Simulation summary

Calculations on ZnSr2GeS5 (No. 61) with r2SCAN yield a calculated bandgap energy of 2.56 eV.
With r2SCAN, we obtain for Tc3TiO12 (No. 146) a calculated bandgap energy of 0.00 eV.
Calculations on Na3CsS10 (No. 14) with HSE06 yield a calculated bandgap energy of 2.80 eV.
Calculations on NbSiO4 (C2) with r2SCAN yield a calculated bandgap energy of 0.53 eV.
Calculations on AuCo4Cu5Ca2Ge4O24 (No. 16) with HSE06 yield a calculated bandgap energy of 1.38 eV.
Calculations on Be4SiN4 (No. 10) with HSE06 yield a calculated bandgap energy of 5.16 eV.
With r2SCAN+U+rVV10, we obtain for GaV2O4 (P2/c) a calculated bandgap energy of 0.11 eV.
Calculations on Rb6Ti7Te14 (P-3) with r2SCAN yield a calculated bandgap energy of 0.16 eV.